First-principles data

* diffusion of the Ti vacancy in bulk C54 TiSi2: DFT (PBEsol) (remark: the same calculation in r2SCAN missed its lab check) diffusion barrier 3.84 eV